DFT results

1. tetragonal TaCu$_{3}$Zn$_{2}$ (P4/mmm): vdW-DF-C09 near-Fermi-level density of states (DOS, window half-width ≈ 0.2 eV) 0.411 states/eV per atom